{"compound": "amorphous HfO2 sandwiched between TiN(001) electrodes with 5.2 additional O atoms/nm²", "system": "Hf atom (bonded to 6 O at 2.06 to 2.33 Å and 1 N at 2.44 Å; 3.4 Å from the defect's centre; 3.4 Å into the amorphous HfO2 from the electrode's outer plane) at C on O's site (in the electrode's outer plane) in a stack", "method": "LAK ΔSCF on r2SCAN geometries", "remark": "atoms' shifts narrowly missed their lab check; one small model of the interface; the stack has a lower, rebuilt form; includes a wider rearrangement of the stack; atoms move off their sites; the oxide's binding energies are probably too high", "EB^F(Hf 4f, solid) − EB^V(Hf 4f, HfF4 gas) [eV]": -8.14}